Computed values

DFT-PBEsol run on Ca3Sn2PbTe6 (C2/m), +1% biaxial strain in the (001) plane (remark: without LO-TO splitting) finished: highest-frequency Γ mode without LO–TO splitting = 163 cm-1
DFT-r2SCAN run on Co2Cd2Ge (P-3m1) finished: near-Fermi-level density of states (DOS, window half-width ≈ 0.2 eV) = 0.715 states/eV per atom
DFT-PBEsol run on CsCl-type TiRu finished: near-Fermi-level density of states (DOS, window half-width ≈ 0.2 eV) = 0.252 states/eV per atom, average vF = 7.358 10⁵ m/s
DFT-r2SCAN run on K2Li4LaAcAs4 (C2/m), +1% biaxial strain in the (001) plane, other dimensions held finished: ⟨dNN⟩ = 2.836 angstrom, shortest La–neighbor distance in the first coordination shell = 3.184 angstrom, distance from La to its farthest first-shell neighbor = 3.410 angstrom